{"compound": "Mg₂Ga₂O₃", "space_group": "No. 164", "method": "DFT (r2SCAN)", "crystal density [g/cc]": 4.73, "formation energy with respect to competing phases [meV/atom]": 79, "cohesive energy E_c [eV atom⁻¹]": 4.65, "Fermi-level density of states [per eV per atom]": 0.07}
{"compound": "Hf₃Te₅", "space_group": "No. 12", "method": "r2SCAN+rVV10", "crystal density [g/cc]": 8.43, "formation energy with respect to competing phases [meV/atom]": 22, "cohesive energy E_c [eV atom⁻¹]": 4.99, "Fermi-level density of states [per eV per atom]": 0.46}
{"compound": "MnGa₃O₆", "space_group": "No. 2", "method": "r2SCAN+U", "largest site-resolved magnetic moment [μ_B]": 3.27, "saturation magnetization [T]": 0.00, "E(lowest non-FM order) − E(FM) [meV per magnetic atom]": -17}
{"compound": "CuNiCoFeO₄", "space_group": "No. 11", "method": "r2SCAN+U", "average volume per atom [Å^3/atom]": 10.4}
{"compound": "Be₆P₃N", "space_group": "No. 1", "method": "DFT (r2SCAN)", "average volume per atom [Å^3/atom]": 12.7}
{"compound": "RaHfO₃", "space_group": "No. 221", "method": "DFT (r2SCAN)", "K_0 [GPa]": 168}
{"compound": "Rb₃YNb₂O₈", "space_group": "No. 164", "method": "G0W0 with the Bethe-Salpeter equation (from r2SCAN)", "calculated optical band gap (G0W0-BSE) [eV]": 5.21, "G0W0-BSE energy of the first direct exciton [eV]": 5.29, "calculated electron–hole binding energy counted in the optical gap E_opt [eV]": 1.68}
{"compound": "Ti3GaB8", "space_group": "P6/mmm", "method": "DFT (r2SCAN)", "crystal density [g/cc]": 4.82, "formation energy with respect to competing phases [meV/atom]": 191, "cohesive energy E_c [eV atom⁻¹]": 6.18, "Fermi-level density of states [per eV per atom]": 0.20}
{"compound": "Cu2OsRe3S8", "space_group": "I-42m", "method": "DFT (r2SCAN)", "average volume per atom [Å^3/atom]": 16.7}
{"compound": "In₂Te₃", "space_group": "No. 169", "method": "r2SCAN+rVV10", "calculated electronic band gap [eV]": 1.14, "observed": "In2Te3 (α, F-43m): band gap = 1.12 eV (300 K, electrical)"}
{"compound": "Ba₄TiIr₂O₁₂", "space_group": "No. 166", "method": "DFT (r2SCAN)", "E_f [eV atom⁻¹]": -2.30}
{"compound": "ε-ZrH₂", "space_group": "No. 139", "method": "DFT (r2SCAN)", "crystal density [g/cc]": 5.64, "formation energy with respect to competing phases [meV/atom]": -58, "cohesive energy E_c [eV atom⁻¹]": 4.09, "Fermi-level density of states [per eV per atom]": 0.18, "observed": "density = 5.61 g/cm³ (fct), cohesive energy = 4.19 eV per atom"}
{"compound": "LiHfPtAl", "space_group": "No. 216", "system": "(1 1 0) facet", "method": "DFT (r2SCAN)", "surface energy σ [J/m^2]": 1.21}
{"compound": "Cs₂BaTe₂", "space_group": "No. 72", "method": "hybrid DFT (HSE06)", "calculated electronic band gap [eV]": 2.76}
{"compound": "Mg₃B₂I₁₂", "space_group": "No. 147", "system": "(0001) facet", "method": "DFT (r2SCAN)", "surface energy σ [J/m^2]": 0.02}
{"compound": "YCo₄Si₂", "space_group": "No. 136", "system": "(2 2 1) facet", "method": "DFT (r2SCAN)", "surface energy σ [J/m^2]": 1.84}
{"compound": "Ag₄Cu₅O₁₀", "space_group": "No. 2", "method": "DFT (r2SCAN)", "shear modulus [GPa]": 18, "elastic modulus [GPa]": 50}
{"compound": "Ti₂Fe₃Al", "space_group": "No. 194", "system": "(112̄1) facet", "method": "DFT (r2SCAN)", "surface energy σ [J/m^2]": 2.50}
{"compound": "Zr₅B₃", "space_group": "No. 187", "method": "DFT (r2SCAN)", "crystal density [g/cc]": 6.35, "formation energy with respect to competing phases [meV/atom]": 11, "cohesive energy E_c [eV atom⁻¹]": 6.46, "Fermi-level density of states [per eV per atom]": 0.40}
{"compound": "La2CuAlO6", "space_group": "R-3", "method": "r2SCAN+U", "shear modulus [GPa]": 84, "elastic modulus [GPa]": 217}
{"compound": "TiMo₄Ga₂", "space_group": "No. 166", "method": "DFT (r2SCAN)", "net magnetic moment μ [μ_B/atom]": 0.00}
{"compound": "HgMn2Te2", "space_group": "I4/mmm", "method": "r2SCAN+rVV10", "K_0 [GPa]": 17}
{"compound": "HfZr3Re6Zn2", "space_group": "P3m1", "method": "DFT (r2SCAN)", "average volume per atom [Å^3/atom]": 16.9}
{"compound": "LaZnO2", "space_group": "P-3m1", "method": "DFT (r2SCAN)", "net magnetic moment μ [μ_B/atom]": 0.00}
{"compound": "MgBe₅N₄", "space_group": "No. 160", "method": "DFT (r2SCAN)", "K_0 [GPa]": 203}
{"compound": "CoPd₆AuSe₄S₄", "space_group": "No. 81", "system": "double counting: fixed, bands: pbesol, kelvin: 600", "method": "PBEsol+DMFT at 600 K with a fixed double counting", "magnetic-ion character at the poorer band edge in DMFT, set to 0 if gapless or if a wide band determines the gap [%]": 0.00}
{"compound": "Co5Ga8", "space_group": "P4/mmm", "system": "(101) surface", "method": "DFT (r2SCAN)", "surface energy σ [J/m^2]": 1.36}
{"compound": "CuNiF₆", "space_group": "No. 2", "method": "r2SCAN+U", "K_0 [GPa]": 57}
{"compound": "YNi₃Al₄O₁₂", "space_group": "No. 204", "system": "double counting: following, bands: r2scan, kelvin: 600", "method": "r2SCAN+DMFT at 600 K", "relative spectral weight of the magnetic ions at the poorer edge of that gap [%]": 27}
{"compound": "NiIn₄C₂", "space_group": "No. 12", "method": "DFT (r2SCAN)", "crystal density [g/cc]": 6.65, "formation energy with respect to competing phases [meV/atom]": 52, "cohesive energy E_c [eV atom⁻¹]": 4.25, "Fermi-level density of states [per eV per atom]": 0.32}
{"compound": "HfTa₂W₄", "space_group": "No. 194", "method": "DFT (r2SCAN)", "crystal density [g/cc]": 16.91, "formation energy with respect to competing phases [meV/atom]": 374, "cohesive energy E_c [eV atom⁻¹]": 7.49, "Fermi-level density of states [per eV per atom]": 1.01}
{"compound": "InGa3Se6", "space_group": "Cmc21", "method": "r2SCAN+rVV10", "crystal density [g/cc]": 5.24, "formation energy with respect to competing phases [meV/atom]": 6, "cohesive energy E_c [eV atom⁻¹]": 3.48}